Mg4Te3S (Cm) | DFT-PBEsol | formation energy from the elements -0.94 eV atom⁻¹
Sc₄Y₃N₇ (Cm) | DFT-PBE (remark: doubtful: it includes the strain energy of another functional's geometry) | formation energy from the elements -1.77 eV atom⁻¹